First-principles data

Task: estimate the harmonic phonons in HSE06 (as a correction to r²SCAN's) result for Sr3Ga3TaSi2O14 (P321).
Answer: HSE06-calculated single-axis √⟨u²⟩ of O at T = 298 K 0.097 Å and average O phonon frequency (HSE06) 474 cm^-1